{"formula": "trigonal Cs2SiH6", "sg": "P-3m1", "xc": "DFT (r2SCAN)", "calculated smallest direct gap [eV]": 2.86}
{"formula": "γ-manganese tetraphosphide", "xc": "DFT (r2SCAN)", "electron effective mass along a direction 34° from the reciprocal axis c* [m_0]": 1.8, "electron effective mass along a direction 34° from [100] [m_0]": 3.0, "b-axis electron effective mass [m_0]": 5.0}
{"formula": "tetragonal ordered Hf3In0.5Al0.5", "sg": "P4/mmm", "xc": "DFT (r2SCAN)", "hafnium 5d density of states at the Fermi energy per eV per hafnium atom": 0.79, "indium 5s density of states at the Fermi energy per eV per indium atom": 0.020, "indium 5p density of states at the Fermi energy per eV per indium atom": 0.26, "aluminum 3p density of states at the Fermi energy per eV per aluminum atom": 0.23}
{"formula": "orthorhombic FrZnCmS3", "sg": "Cmcm", "xc": "r2SCAN+rVV10", "mean Fr Bader volume [Å^3]": 41.2, "mean Zn Bader volume [Å^3]": 13.1, "average Bader volume of Cm [Å^3]": 19.2, "mean S Bader volume [Å^3]": 32.0}